DFT results

AgSbO2 [C2/m] / SevenNet-0 (machine-learned potential) / lowest zone-centre optic mode frequency (negative when imaginary): -27.02 1/cm
TaMoPt$_2$ [Pmm2, No. 25] / PBEsol / DOS near E$_F$ (about ±0.2 eV): 0.477 states/eV per atom / average band velocity magnitude at E$_F$: 5.113 10⁵ m/s